GGA-PBEsol run on Rh₂AlGe₂ in P-3m1 finished: heat of formation = -0.58 eV/atom
r²SCAN, of the electrons alone, at long wavelengths run on Cu2BrCl in R-3m finished: index of refraction = 2.537, birefringence δ = 0.032
r²SCAN+rVV10 run on Pb₃Sb₂Te₆ in P2/m finished: density = 6.93 g cm⁻³, energy relative to competing phases = 30 meV atom⁻¹, cohesive energy per atom = 3.02 eV/atom
HSE06 hybrid DFT run on Cs₂NaTlF₆ in Fm-3m finished: calculated min. direct gap = 5.66 eV